Calculated properties

We ran DD-PBE0 on HSE06 geometries on the Fe interstitial (Fe(i)) in 4H-SiC (4H polytype, charge +1, spin 3/2, about C3v symmetry, nucleus: Si with 4 C at 1.86 to 1.88 Å, 3.93 Å from the atom with the most spin, mean of 3 alike) (remark: the isotropic part lacks core polarization) and found that its isotropic ²⁹Si hyperfine coupling a is -11.3 MHz and its axial ²⁹Si hyperfine coupling b (A∥ = a + 2b) is -1.29 MHz.

When Ag at a substitutional site (Ag(Si)) in diamond cubic Si (charge -1, spin 1, about C3v symmetry, nucleus: Si with 3 Si at 2.32 Å and 1 Ag at 2.41 Å, 2.41 Å from the atom with the most spin) is calculated with HSE06 (remark: the ground state is unsure; rough, as it's sensitive to the k-mesh; the isotropic part lacks core polarization), the isotropic ²⁹Si hyperfine coupling a is 14.8 MHz and the axial ²⁹Si hyperfine coupling b (A∥ = a + 2b) is 0.40 MHz.

When P incorporated on the Si sublattice (P(Si)) in beta-Si3N4 (charge -2, spin 1/2, about C1 symmetry, nucleus: Si with 4 N at 1.73 to 1.74 Å, 5.55 Å from the atom with the most spin) is calculated with HSE06 (remark: this charge is never the stable one; the isotropic part lacks core polarization), the isotropic ²⁹Si hyperfine coupling a is -5.55 MHz and the axial ²⁹Si hyperfine coupling b (A∥ = a + 2b) is -0.20 MHz.

When O on N's site next to a vacancy of Si in Si2N2O (Cmc21) (charge -2, spin 1/2, about C1 symmetry, nucleus: Si with 2 O at 1.65 to 1.67 Å and 2 N at 1.66 to 1.75 Å, part of the defect, 1.66 Å from the atom with the most spin) is calculated with r2SCAN on HSE06 geometries (remark: the isotropic part lacks core polarization), the isotropic ²⁹Si hyperfine coupling a is 23.4 MHz and the axial ²⁹Si hyperfine coupling b (A∥ = a + 2b) is -2.37 MHz.